Computed values

DFT (PBEsol) gives CoCaLiH6 (space group F-43m) (biaxial ε∥ = -1%, (110) plane) an εs of 11.2. DFT (r2SCAN) predicts that CuYBaS3 (space group Cmcm) (sheared by +3.38% between the [001] and [010] axes) has an εs of 13.9. DFT (PBEsol) gives ScS2 (space group C2/m) an εs of 14.7. DFT (r2SCAN) predicts that ordered Mg0.4Cd0.6S0.8Se0.2 (space group Imm2) has an εs of 7.9. r²SCAN+D3(BJ) gives Sc2MgSiO6 (space group R-3) an εs of 15.9. DFT (r2SCAN) predicts that BaYAgSSe2 (space group Cmcm) has an εs of 15.5. DFT (r2SCAN) predicts that ordered K3AuSe1.5S0.5 (space group R3) has an εs of 6.4. DFT (PBEsol) gives NbLaCa2O6 (space group R3) (biaxial ε∥ = -1%, (0001) plane) an εs of 21.1. Experimentally, unstrained NbLaCa2O6 (P21/c) has a static permittivity of 20.6 (ceramic, at 9.4 GHz). GAM predicts that Zn2PbTe3 (space group Imm2) has an εs of 14.4. DFT (r2SCAN) predicts that InAl4P3As2 (space group R3m) (at 4.5 GPa) has an εs of 10.0. DFT (r2SCAN) predicts that ordered Ga0.5Al0.5P0.25Sb0.5As0.25 (space group C2) (remark: doubtful) has an εs of 12.7. DFT (PBEsol) gives AgK4RbO2Te (space group P4/mmm) an εs of 7.4. DFT (PBEsol) predicts that AlInCdSe3Te (space group P1) (uniaxial strain ∥ [100]: +2.4%) (remark: doubtful) has an εs of 11.0. DFT (PBEsol) gives SrLiNaSiO4 (space group I-4) an εs of 10.6. DFT (r2SCAN) predicts that LiAg3TiSe4 (space group P-43m) has an εs of 13.2. DFT (PBEsol) predicts that BiLaO2Se (space group I4mm) has an εs of 42.1. DFT (PBEsol) predicts that Zn3Mg3S2Se2Te2 (space group C2) has an εs of 9.1. DFT (r2SCAN) predicts that Al2TeSe4 (space group I4/m) has an εs of 16.7. DFT (PBEsol) gives ordered ZnSn0.5Si0.5O3 (space group R3) (+3.6% biaxial strain parallel to (11-20), zero out-of-plane strain) an εs of 24.1. DFT (PBEsol) gives Mg3AsCl3 (space group Pm-3m) an εs of 17.9. DFT (PBEsol) predicts that CdLiFrTeSe (space group C2221) has an εs of 10.9. DFT (r2SCAN) predicts that TiLiNaTeO6 (space group R3) has an εs of 12.2. DFT (PBEsol) gives MgZnSSe (space group P-4m2) an εs of 8.3. DFT (r2SCAN) gives BaSi6N8O (space group Imm2) (P = 9 GPa) an εs of 10.9.